Calculated properties

With a mean-field microkinetic model on optB88-vdW//rev-vdW-DF2 (worse than guessing on published processes), we obtain for thermal ALD of CoSi2 on Si-terminated CoSi2(111) from CoCl2, then SiH3N(CH3)2 (doses: 10 Pa for 2 s then 100 Pa for 10 s, with 5 s purges) (remark: this model missed its lab check; growth from the precursor alone may be false; some by-products' volatility is assumed; saturation is unsure, as dense layers rebuild the surface; no growth of CoSi2, with solid C favoured; that may be false, as this functional puts deposition too far uphill; not yet steady) a net Co growth per cycle (100 °C) of 0.0090 atoms/nm² and a net Si growth per cycle (100 °C) of -0.0070 atoms/nm². Calculations on the Co(tmeda)Cl₂/purge/SiH₃N(CH₃)₂/purge thermal ALD cycle for CoSi on CoSi(100) (Co/Si termination) (doses: 10 Pa for 2 s then 100 Pa for 10 s, with 5 s purges, tmeda: tetramethylethylenediamine) with a mean-field microkinetic model on RPBE//rev-vdW-DF2 (worse than guessing on published processes) (remark: this model missed its lab check; growth from the precursor alone may be false; the precursor already loosens a ligand as it lands; the model has no sink for the precursor's carbon, so any that stays limits growth; some by-products' volatility is assumed; self-limited growth, off the film's composition; the amount may depend on the film's assumed reach) yield a net Co growth per cycle (300 °C) of 11 atoms/nm², a net Si growth per cycle (300 °C) of 23 atoms/nm², a net Co growth per cycle (400 °C) of 15 atoms/nm² and a net Si growth per cycle (400 °C) of 30 atoms/nm².